Computed values

| Formula | Space group | Theory | ρ_0λ along c [10⁻¹⁶ Ω m²] |
|---|---|---|---|
| hcp Zn | P63/mmc | PBE | 7.344 |
| TaHfWC3 | I4mm | PBE | 17.85 |